DFT results

Y2TiNbGe2 (space group #115)
functional: HSE06 hybrid DFT
lowest zone-center optical phonon frequency (negative if imaginary): 113.2 1/cm

ordered Mo0.5W0.5Se1.75S0.25 (space group #8), -1.5% uniaxial strain along [001]
functional: rVV10
lowest zone-center optical phonon frequency (negative if imaginary): 22.77 1/cm

RbAg3Te2 (space group #164)
functional: HSE06 hybrid DFT
lowest zone-center optical phonon frequency (negative if imaginary): 36.12 1/cm

wurtzite BP, +2.25% biaxial strain in the (11-20) plane
functional: HSE06 hybrid DFT
lowest zone-center optical phonon frequency (negative if imaginary): 226.3 1/cm

BaAuAgSnGe (space group C2)
functional: HSE06 hybrid DFT
lowest zone-center optical phonon frequency (negative if imaginary): 20.63 1/cm

RbScO2 (space group P63/mmc), -1% uniaxial strain along [1-100]
functional: r2SCAN meta-GGA
lowest zone-center optical phonon frequency (negative if imaginary): 69.94 1/cm
average high-frequency dielectric constant: 3.767
n_avg (long-wavelength limit, mean over directions): 1.941

Sc2AgGa3 (space group #25), at 16 GPa
functional: r2SCAN meta-GGA
lowest zone-center optical phonon frequency (negative if imaginary): 89.96 1/cm

Ba2Ag (space group #140)
functional: r2SCAN meta-GGA
lowest zone-center optical phonon frequency (negative if imaginary): 20.87 1/cm

L12 PtNi3 (space group Pm-3m), +0.5% biaxial strain in the (001) plane
functional: MEAM (force field)
lowest zone-center optical phonon frequency (negative if imaginary): 158.6 1/cm

Zn2SiO4-III (space group Pnma)
functional: r2SCAN meta-GGA
lowest zone-center optical phonon frequency (negative if imaginary): 68.08 1/cm
average high-frequency dielectric constant: 2.998
n_avg (long-wavelength limit, mean over directions): 1.731
expt.: Zn2SiO4 (willemite, R-3): refractive index 1.7 (at 589 nm)

MgPtCu2 (space group #123)
functional: PET-OMat-S (machine-learned potential)
lowest zone-center optical phonon frequency (negative if imaginary): 142.8 1/cm

Fr2LiTl3Cl6 (space group #38)
functional: PET-MAD-S 1.6 (machine-learned potential)
lowest zone-center optical phonon frequency (negative if imaginary): -192.3 1/cm